According to DFT (r2SCAN), trigonal Au14 C8 Pd2 Ta3 Ti9 in P-3m1 has a bulk modulus of 175 GPa. At the DFT (r2SCAN) level, tetragonal B6 V5 in I41/amd shows a bulk modulus of 292 GPa.